Simulation summary

| formula | case | functional | remark | fragmentation energy at 0 K [eV] |
|---|---|---|---|---|
| the gas-phase dissociation Hf(MeCp)Me(OMe)⁺ → Hf(MeCp)Me⁺ + OCH3 | - | ωB97M-V//ωB97X-D3(BJ) | not checked against measurements | 5.44 |
| gas-phase dissociation SiHMe(OEt)⁺ → SiH(OEt) + CH3⁺ | - | ωB97M-V//ωB97X-D3(BJ) | not checked against measurements | 5.64 |
| dissociation of LuH$_3$⁻ into LuH$_2$ and H⁻ in the gas phase | - | ωB97M-V//ωB97X-D3(BJ) | not checked against measurements | 3.06 |
| dissociation of MoH$_2$F$_3$⁻ into MoH$_2$F$_2$ and F⁻ in the gas phase | - | ωB97M-V//ωB97X-D3(BJ) | not checked against measurements; a ground state's spin is unsure | 3.20 |
| gas-phase dissociation RuMeF2⁺ → RuF2 + CH3⁺ | - | ωB97M-V//ωB97X-D3(BJ) | not checked against measurements; a ground state's spin is unsure | 1.95 |
| gas-phase fragmentation [SiH(NH$_2$)$_3$]⁺ → [SiH(NH$_2$)$_2$]⁺ + NH$_2$ | - | ωB97M-V//ωB97X-D3(BJ) | not checked against measurements | 1.77 |
| gas-phase dissociation Nb(NtBu)(NEt2)3⁻ → Nb(NtBu)(NEt2)2⁻ + NEt2 | - | ωB97M-V//ωB97X-D3(BJ) | not checked against measurements | 3.14 |
| gas-phase dissociation Pd(allyl)2⁻ → Pd(allyl)⁻ (rearranged) + allyl | - | ωB97M-V//ωB97X-D3(BJ) | not checked against measurements; the ion is at best metastable | 2.01 |
| gas-phase dissociation Nb(NtBu)H2⁺ (rearranged) → NbH2⁺ (rearranged) + NtBu | - | ωB97M-V//ωB97X-D3(BJ) | not checked against measurements; unsure, as CCSD(T) disagrees; a ground state's spin is unsure | 5.68 |
| dissociation of gaseous NHCl⁺ into NH and Cl⁺ | - | ωB97M-V//ωB97X-D3(BJ) | not checked against measurements; a ground state's spin is unsure | 5.23 |
| dissociation of gaseous CH$_3$Cl⁺ into CH$_3$ and Cl⁺ | - | ωB97M-V//ωB97X-D3(BJ) | not checked against measurements | 5.46 |
| Rh⁺ + H dissociation channel of isolated RhH⁺ | - | ωB97M-V//ωB97X-D3(BJ) | not checked against measurements; an atom's spin-orbit lowering may be too small | 1.83 |
| the gas-phase dissociation SiH(vinyl)⁺ → SiH + C2H3⁺ | - | ωB97M-V//ωB97X-D3(BJ) | not checked against measurements | 3.88 |
| gas-phase dissociation Mo(O)Et⁺ (rearranged) → MoEt + O⁺ | - | ωB97M-V//ωB97X-D3(BJ) | not checked against measurements; a ground state's spin is unsure | 12.80 |
| the gas-phase dissociation triaz⁺ → (CH3)2CHNNN⁺ + iPr | parent molecule: the neutral radical of the 1,3-diisopropyltriazenido ligand | ωB97M-V//ωB97X-D3(BJ) | not checked against measurements | 3.41 |
| gas-phase dissociation Mo(NtBu)Me2⁻ → MoMe2 + NtBu⁻ | - | ωB97M-V//ωB97X-D3(BJ) | not checked against measurements; a ground state's spin is unsure | 4.95 |
| gas-phase dissociation GaCl(NMe2)2⁺ → GaCl(NMe2)⁺ + NMe2 | - | ωB97M-V//ωB97X-D3(BJ) | not checked against measurements | 2.50 |
| the gas-phase dissociation Co(acac)⁺ → Co⁺ + acac | acac: acetylacetonato | ωB97M-V//ωB97X-D3(BJ) | not checked against measurements | 4.56 |
| breakup of free MoCl$_2$(CO)$_2$⁺ into the CO⁺ fragment ion and its neutral partner MoCl$_2$(CO) | - | ωB97M-V//ωB97X-D3(BJ) | not checked against measurements; a ground state's spin is unsure | 7.48 |
| gas-phase fragmentation [Ru(CO)$_4$]⁺ → [Ru(CO)$_3$]⁺ + CO | - | ωB97M-V//ωB97X-D3(BJ) | not checked against measurements; unsure, as CCSD(T) disagrees | 1.63 |
| gas-phase dissociation SiMeCl3⁻ → SiCl3 + CH3⁻ | - | ωB97M-V//ωB97X-D3(BJ) | not checked against measurements | 4.25 |
| BBrI⁻(g) → BI⁻(g) + Br(g) | - | ωB97M-V//ωB97X-D3(BJ) | not checked against measurements | 4.11 |
| breakup of free HfCl$_4$(PH$_3$)⁺ into the PH$_3$⁺ fragment ion and its neutral partner HfCl$_4$ | - | ωB97M-V//ωB97X-D3(BJ) | not checked against measurements | 0.50 |
| the gas-phase dissociation Hf(OEt)2⁻ → Hf(OEt) + OEt⁻ | - | ωB97M-V//ωB97X-D3(BJ) | not checked against measurements | 3.65 |
| gas-phase dissociation TaCl2(OMe)⁻ → TaCl2 + OCH3⁻ | - | ωB97M-V//ωB97X-D3(BJ) | not checked against measurements; a ground state's spin is unsure | 4.43 |
| the gas-phase dissociation MoCl2(OMe)⁻ → MoCl2⁻ + OCH3 | - | ωB97M-V//ωB97X-D3(BJ) | not checked against measurements | 3.16 |
| the gas-phase dissociation SiHCl2⁻ → SiCl2⁻ + H | - | ωB97M-V//ωB97X-D3(BJ) | not checked against measurements | 3.19 |
| reaction SeO$_2$F$_2$⁺(g) → SeOF$_2$⁺(g) + O(g) | - | ωB97M-V//ωB97X-D3(BJ) | not checked against measurements; unsure, as CCSD(T) disagrees | 1.19 |
| dissociation of MoCl$_3$Br⁻ into MoCl$_3$ and Br⁻ in the gas phase | - | ωB97M-V//ωB97X-D3(BJ) | not checked against measurements | 2.34 |
| the gas-phase dissociation PHMe2⁺ → PHMe + CH3⁺ | - | ωB97M-V//ωB97X-D3(BJ) | not checked against measurements | 4.56 |
| gas-phase dissociation SnMe(OH)3⁻ → SnMe(OH)2 + OH⁻ | - | ωB97M-V//ωB97X-D3(BJ) | not checked against measurements | 2.65 |
| the gas-phase dissociation CH2=CHCN⁺ → CHCHCN⁺ (rearranged) + H | parent molecule: acrylonitrile | ωB97M-V//ωB97X-D3(BJ) | not checked against measurements | 3.07 |